DFT results

When SiH2I2 on N(CH3)2-covered, Si-terminated TaSi2(10-12) (N(CH3)2 coverage 3.9 nm⁻²) (1.53 nm² surface supercell) is calculated with rev-vdW-DF2 (remark: an adsorbed state may be short-lived; it may split as it lands), the I-Si bond length within the adsorbate is 2.45 Å and the Si-H bond length within the adsorbate is 1.49 Å.